Calculated properties

Formula & Case & Method & Remark & Core-level Al 2p3/2 binding-energy shift (relative to the substrate's own line) [eV] & Initial-state part of the Al 2p3/2 shift (relative to the substrate's own line) [eV] & Final-state (screening) part of the Al 2p3/2 shift (relative to the substrate's own line) [eV] \\
\hline
clean α-Al₂O₃(0001) & surface Al atom (bonded to 3 O, and to Br of the adsorbate; 0.5 Å above the adsorbate-free surface's top heavy atom) beside reacted SiBr4 (split into Br3Si (on Al and O) and Br (on Al)), coverage 0.73 per nm² & r2SCAN ΔSCF on r2SCAN+rVV10 geometries & its lab check passed, but had no case like this; other products may be lower & -0.81 & -0.99 & 0.18 \\